Computed values

## monoclinic rubidium zinc iron oxide (Rb6ZnFeO5) (space group Cm, #8)
r2SCAN+U results
effective mass of electrons: 0.52 m₀

## monoclinic rubidium actinium uranium sulfide (Rb2AcUS4) (space group P2/m, #10)
r2SCAN+rVV10 results
effective mass of electrons: 0.49 m₀

## TlSbO3 (space group P-31c)
r2SCAN+rVV10 results
effective mass of electrons: 1.70 m₀

## trigonal MnSnTeO6 (space group P321, #150)
r2SCAN+U results
effective mass of electrons: 0.32 m₀

## orthorhombic barium vanadium oxide (Ba2VO4) (space group Pnma, #62)
r2SCAN+U results
effective mass of electrons: 4.00 m₀

## CaEu(CN2)Br2 (space group Cm)
r²SCAN results
effective mass of electrons: 1.60 m₀

## rhombohedral barium molybdenum oxide (Ba3MoO6) (space group R-3, #148)
r²SCAN results
effective mass of electrons: 1.50 m₀

## triclinic Ag3CoCl2F6 (space group P-1, #2)
r2SCAN+U results
effective mass of electrons: 3.30 m₀

## monoclinic sodium cadmium bromide (Na2Cd3Br8) (space group C2/m, #12)
r2SCAN+rVV10 results
effective mass of electrons: 0.33 m₀

## Li3Tl3PtO8 (space group R-3m)
r²SCAN results
effective mass of electrons: 0.57 m₀

## BiMg2O2(PO4) (space group Pnma)
r²SCAN results
effective mass of electrons: 0.95 m₀

## Na2PrErTe4 (space group P2/m)
r2SCAN+rVV10 results
effective mass of electrons: 0.47 m₀

## monoclinic MnP2S6 (space group C2/c, #15)
r²SCAN results
effective mass of electrons: 2.10 m₀

## monoclinic calcium gallium molybdenum oxide (Ca2GaMoO6) (space group P2_1/c, #14)
r2SCAN+U results
effective mass of electrons: 3.00 m₀

## trigonal CaMg2AsP (space group P3m1, #156)
r²SCAN results
effective mass of electrons: 0.42 m₀

## monoclinic calcium cobalt titanium oxide (Ca2CoTiO6) (space group P2_1/c, #14)
r2SCAN+U results
effective mass of electrons: 2.80 m₀